Task: estimate the PET-OMat-S (machine-learned potential) result for TaV<sub>2</sub>CN<sub>2</sub> (space group Cm, No. 8) (remark: without LO-TO splitting).
Answer: highest zone-center phonon frequency 719 cm-1